DFT results

r2SCAN+rVV10 predicts that YCuS2 (P2_1/c) has a crystal density of 4.90 g/cm3, a decomposition energy (negative if stable) of -22 meV per atom and a cohesive energy per atom of 5.28 eV atom⁻¹.
PBEsol with the coupling to phonons predicts that BaIrAs (P213) has an electronic heat capacity coefficient γ_el of 2.48 mJ/(mol K²).